Formula & Space group & Case & Functional & Remark & Result \\
\hline
ordered NiGe$_{0.25}$Si$_{0.75}$ & P2$_1$, no. 4 & (001) biaxial strain, ε = -1.5% & DFT (PBEsol) & - & DOS within ~0.4 eV of E$_F$ 0.276 states/eV per atom; E(ε) − E(0) 3.078 meV atom⁻¹; mean in-plane normal stress in the tension-positive convention -2.230 GPa \\
Ni$_5$Au$_8$Ag$_2$ & Pnnm, no. 58 & - & DFT (PBE) & - & largest atomic spin magnetic moment 0.030 Bohr magnetons \\
Pb$_2$HfSnO$_6$ & I4/m, no. 87 & - & DFT (PBE) & - & calculated band gap 2.4 eV \\
Pb$_6$Se$_5$Te & P$\bar{6}$m2, no. 187 & - & PET-OMat-S (machine-learned potential) & - & volume 38 Å3/atom \\
PbHgSTe & P3m1, no. 156 & - & DFT (PBE) & without LO-TO splitting & highest Γ-point phonon frequency 171 cm^-1 \\
ordered Sn$_{2.5}$Ge$_{0.5}$Pb$_2$ & Imm2, no. 44 & - & DFT-LDA & - & ΔE$_f$ 0.2 eV atom⁻¹ \\
GaAlAsSb & R3m, no. 160 & (0001) biaxial strain, ε = -2% & PET-MAD-S 1.6+D3(BJ) (machine-learned potential) & - & volume 25 Å3/atom \\
MoNiP$_2$ & P$\bar{3}$m1, no. 164 & - & r2SCAN meta-GGA & - & DOS within ~0.2 eV of E$_F$ 0.247 states/eV per atom \\